MoPd2Ir (Cmcm) by DFT (LDA) -> calculated electronic band gap 0.00 eV
Hf$_3$Se$_2$ (No. 139) by DFT (LDA) -> D(E) averaged from about 0.2 eV below to about 0.2 eV above E$_F$ 0.336 states/eV per atom, Hill shear modulus 56.56 GPa, isotropic Young's modulus in the Voigt–Reuss–Hill (VRH) scheme 137.7 GPa, stiffness matrix element C11 210.1 GPa, stiffness matrix element C12 112.9 GPa, stiffness matrix element C13 41.71 GPa
Sc$_3$In$_2$GaN$_6$ (No. 156), sheared by +1.12% between the [1$\bar{1}$00] and [0001] axes by DFT-PBEsol -> lowest zone-centre optic mode frequency (negative when imaginary) 55.57 cm-1
ZnPt3VNb (I4/mmm) by AM05 (remark: doubtful: it includes the strain energy of another functional's geometry) -> enthalpy of mixing ΔH$_{mix}$ from the P4/mmm end members V$_2$Pt$_3$Zn and Nb$_2$Pt$_3$Zn 8.921 meV/atom
Mg$_3$GeS$_4$ (No. 121) by DFT (r2SCAN) (remark: without LO-TO splitting) -> highest optical phonon frequency at Γ 338 cm-1
Sc2TiO (P63/mmc), on the lattice of Sc2ZrO by hybrid DFT (HSE06) -> D(E) averaged from about 0.2 eV below to about 0.2 eV above E$_F$ 0.676 states/eV per atom
Nb3Pd2 (I4/mmm), -1.5% biaxial strain in the (001) plane by DFT (r2SCAN) -> lowest zone-centre optic mode frequency (negative when imaginary) 82.44 cm-1
δ-tungsten monocarbide by DFT (LDA) -> D(E) averaged from about 0.4 eV below to about 0.4 eV above E$_F$ 0.168 states/eV per atom
ordered SrSe$_{2.5}$S$_{0.5}$ (No. 1) by DFT-PBEsol -> bulk modulus K 33 GPa
Au$_3$Cu$_5$ (No. 65), under 9 GPa by PET-MAD-S 1.6 (machine-learned potential) -> V/N 13.1 Å^3/atom
TiSTe (No. 187), under 1.5 GPa by r2SCAN+D3(BJ) -> magnetization M 0.02 μB per atom
Zn3MgSeSTe2 (Pm) by MACE-MPA-0 (machine-learned potential) -> V/N 26.7 Å^3/atom